DFT results

Calculations on antimony on the sulfur site (Sb$_{\mathrm{S}}$) in demicheleite-(Cl) (bismuth sulfide chloride) (Sb doping level: 12.5%) with r2SCAN+D3(BJ) yield a lattice constant a of 7.539 Å, a lattice constant b of 4.009 Å, a lattice constant c of 10.68 Å, a mean distance from the doped site to its 3 nearest neighbours of 3.008 Å and a change in volume per atom of 4.433 %. Calculations on ordered In$_{0.125}$Al$_{0.875}$As (space group Pmm2, No. 25) with r2SCAN yield a lattice constant a of 4.050 Å, a lattice constant b of 8.102 Å and a lattice constant c of 11.46 Å. Calculations on sodium on the calcium site (Na$_{\mathrm{Ca}}$) in calcium fluoride (CaF$_2$) (space group Pnma, No. 62) (on 1 of 8 sublattice sites) with r2SCAN yield a lattice constant a of 5.922 Å, a lattice constant b of 3.544 Å, a lattice constant c of 7.007 Å, a mean distance from the doped site to its 7 nearest neighbours of 2.399 Å and a change in volume per atom of -0.118 %. With r2SCAN, we obtain for Nb$_4$CoAs (space group P4/mcc, No. 124) a lattice constant a of 6.208 Å, a lattice constant c of 5.079 Å, a density of 8.576 g/cm³, a mean distance to the nearest neighbour of 2.563 Å and a shortest distance between two atoms of 2.539 Å. With HSE06+D3, we obtain for Sb$_6$S$_4$Te$_5$ (space group C2/m, No. 12) a lattice constant a of 21.17 Å, a lattice constant b of 4.094 Å, a lattice constant c of 10.29 Å, a density of 5.712 g/cm³, a mean distance to the nearest neighbour of 2.752 Å and a β of the conventional cell of 102.5 °. With HSE06, we obtain for nitrogen on the oxygen site (N$_{\mathrm{O}}$) (site 3 of 3) in Na$_3$InP$_2$O$_8$ (space group C2/m, No. 12) (on 1 of 24 sublattice sites) a lattice constant a of 8.702 Å, a lattice constant b of 5.504 Å, a lattice constant c of 7.055 Å, a mean distance from the doped site to its nearest neighbour of 1.647 Å and a change in volume per atom of 0.802 %. Calculations on TiRu$_6$Si$_5$ (space group C2/m, No. 12) with r2SCAN yield a lattice constant a of 4.146 Å, a lattice constant b of 12.47 Å and a lattice constant c of 5.865 Å. Calculations on Zr substituting for Ti in La3TiSb5 (space group P63/mcm) (1 in 4) with r2SCAN yield a lattice constant a of 9.623 Å, a lattice constant c of 6.358 Å, a mean distance from the doped site to its 8 nearest neighbours of 3.009 Å and a change in volume per atom of 0.771 %.